Simulation summary

An In atom (bonded to 5 O; 3.42 Å from the defect) at an O vacancy (charge +2; the missing O was bonded to 3 In; nearest metals In at 2.0 Å, In at 2.5 Å, In at 3.4 Å, In at 3.5 Å and In at 3.7 Å) in a-InZnO (In:Zn = 2:1) was studied in DFT (r2SCAN) (remark: such values missed their lab check, which had only other elements; a learned potential made the glass), where its C_Q(¹¹⁵In) equals 143 MHz and its EFG tensor asymmetry equals 0.10.
An O atom (bonded to 2 In and 1 Ga; 2.69 Å from the defect) at interstitial H (charge -1; as a hydroxyl; nearest metals Ga at 2.5 Å, In at 2.7 Å, Ga at 3.1 Å, In at 3.2 Å and Ga at 3.2 Å) in a-InGaO (In:Ga = 1:2) was studied in HSE06 on r²SCAN geometries (remark: such values missed their lab check; a learned potential made the glass; the structure isn't a minimum in HSE06; metals trap two of the electrons, and in HSE06 such forms are almost never as stable as charge +1; includes a lasting rearrangement of the glass), where its C_Q(¹⁷O) equals 6.13 MHz.